the gas-phase silylation TS for MoCl₄ + SiHCl₃ → Mo(SiCl₃)Cl₃ + HCl (triplet pathway) was studied in ωB97X-V, where its breaking Mo–Cl bond length equals 2.51 angstrom, its Mo–Cl Mayer BO (bond being broken) equals 0.69, its breaking H–Si bond length equals 1.81 angstrom, its H–Si Mayer BO (bond being broken) equals 0.27, its incipient Mo–Si bond distance equals 2.73 angstrom and its Mo–Si Mayer bond order (forming bond) equals 0.63.